crystal  case  functional  remark  E_m(Zn_Cu–V_Cu) along [-101] [eV]  E_m(Zn_Cu–V_Cu) along [1-21] [eV]
Zn diffusion along the coincidence interface of Cu(111) with Si-terminated 3C-SiC(111)  matched at 13:9 surface cells, rotated by 13.9°, SiC strained by -1.4% and -1.4%  DFT-r2SCAN  this method missed its lab check; an idealized interface  0.72  0.72